Calculated properties

CoCp(CO)2 adsorbed on chlorinated monoclinic HfO2(-111), with 2.3 terminal Cl and 6.9 bridging Cl per nm² (undissociated, 0.76 molecules/nm²) was studied in r2SCAN+rVV10, where its closest nonbonded contact between adsorbate H and surface Cl equals 2.85 Å, its largest Co-C bond length change, adsorbed minus free molecule equals 0.045 Å and its largest C-C bond length change, adsorbed minus free molecule equals 0.027 Å.
Within r2SCAN+rVV10, CH₄ on Si(111) whose top Si atoms each carry one Cl (undissociated, 0.87 molecules/nm²) is found to have a closest nonbonded contact between adsorbate H and surface Cl of 3.27 Å and a largest C-H bond length change, adsorbed minus free molecule of 0.001 Å.